Calculated properties

Formula; Symmetry; Case; Theory; Remark; Result
2-MnP4; P-1; (010) surface, ending in P over P and Mn, from the bulk band edges; r²SCAN; -; electron affinity (EA) 4.78 eV
MgO; -; hydrogen in an interstitial position; HSE06; shallow levels aren't counted; "most positive stable charge state 1 e; lowest charge at which the defect is stable -1 e"
chalcopyrite CdSnP2; I-42d; interstitial H, in the growth that favours it most; r2SCAN+rVV10 with HSE06 band edges; further charges may be stable; formation energy (EF = Eg/2) 1.23 eV
Ru₂PdGa₃ (110); Cmmm; terminated by Ga over Ru, Ga and Ru; r²SCAN; -; work function φ 4.46 eV